| compound | symmetry | system | method | remark | initial-state S 2p binding-energy shift from the perfect crystal (mean over 2 atoms 4.0 Å from the defect's centre) [eV] | initial-state Mo 3d binding-energy shift from the perfect crystal (one atom 4.1 Å from the defect's centre) [eV] |
|---|---|---|---|---|---|---|
| 2H-MoS₂ | P6₃/mmc, no. 194 | O substitutional on S paired with a Ti substitutional on Mo, 2H polytype, at the measured lattice, charge 0 | r²SCAN | such values missed their lab check, which had only other elements | -0.12 | -0.12 |